## Na2LiIrO4 in P2/m
DFT (r2SCAN) results
mean Ir spin magnetic moment including the spin polarization it induces: 2 μB

## NdMnAsO in P4/nmm
DFT (r2SCAN) results
mean Mn spin magnetic moment including the spin polarization it induces: 4.3 μB

## Li3In3RhO8 in R-3m
DFT (r2SCAN) results
mean Rh spin magnetic moment including the spin polarization it induces: 1 μB

## CsTlCo2Cl6 in C2/c
r²SCAN+U+rVV10 results
mean Co spin magnetic moment including the spin polarization it induces: 3 μB

## Ac3MnAlS7 in P63
DFT (r2SCAN) results
mean Mn spin magnetic moment including the spin polarization it induces: 4.93 μB

## Ag3FeF8 in P1
r²SCAN+U results
mean Fe spin magnetic moment including the spin polarization it induces: 5 μB

## CaNi3(CO3)4 in R32
r²SCAN+U results
mean Ni spin magnetic moment including the spin polarization it induces: 2 μB

## Sc2Ir2O7 in Fd-3m
DFT (r2SCAN) results
mean Ir spin magnetic moment including the spin polarization it induces: 0.99 μB

## CuCr2WO8 in Cmmm
DFT (r2SCAN) results
mean Cr spin magnetic moment including the spin polarization it induces: 1.5 μB

## LiHgZn2F8 in Cmmm
DFT (r2SCAN) results
mean Hg spin magnetic moment including the spin polarization it induces: 1 μB

## K3V2Cl9 in P63/mmc
r²SCAN+U+rVV10 results
remark: Some of its fitted couplings may be false, so none of these values can be relied on
mean V spin magnetic moment including the spin polarization it induces: 2 μB

## Bi2CuPtO6 in P21/c
r²SCAN+U results
mean Cu spin magnetic moment including the spin polarization it induces: 1 μB